DFT results

NdCsS₂(101̄7) surface in R3̄m, #166 / r²SCAN+rVV10 / γ_surf: 0.5 J/m²